Computed values

Within rev-vdW-DF2, Al(CH<sub>3</sub>O)I<sub>2</sub>(ads) on Al<sub>3</sub>Ta(110) with Al termination is found to have a C-O bond length of the adsorbed species of 1.44 angstrom and a d<sub>max</sub>(Al-I) within the adsorbate of 2.69 angstrom.